chalcopyrite ZnSnN2 [I-42d], (111) surface | r2SCAN (remark: may be polar) | γ_surf: 1.7 J/m²
Hf₃TiNi₄Ge₄ (0 1 3) surface [No. 6], non-spin-polarized | r2SCAN | γ_surf: 2.0 J/m²
Bi₂Mn₂O₇ (1 1 1) surface [No. 227] | r2SCAN+U (remark: may be polar) | γ_surf: 0.8 J/m²
ZnAs2 [Pna21], (301) surface | r2SCAN (remark: may be polar) | γ_surf: 0.6 J/m²
WB2S4 [R3m], (11-20) surface | r2SCAN+rVV10 | γ_surf: 1.7 J/m²
Cs₄Te₃S₃ (1 0 3̄) surface [No. 4] | r2SCAN+rVV10 | γ_surf: 0.3 J/m²
RaPo (1 0 0) surface [No. 225] | r2SCAN+rVV10 | γ_surf: 0.3 J/m²
YMgAl (112̄0) surface [No. 194] | PBEsol | γ_surf: 1.1 J/m²
RbPbNb₃MoO₁₂ (101̄1) surface [No. 160] | r2SCAN (remark: may be polar) | γ_surf: 0.7 J/m²
HfTi₂Nb₄Mo (011̄5) surface [No. 160] | r2SCAN | γ_surf: 2.3 J/m²
LiSnS (1 0 0) surface [No. 12] | r2SCAN | γ_surf: 0.2 J/m²
Si₂TeS₃ (1 0 0) surface [No. 5] | r2SCAN (remark: may be polar) | γ_surf: 0.6 J/m²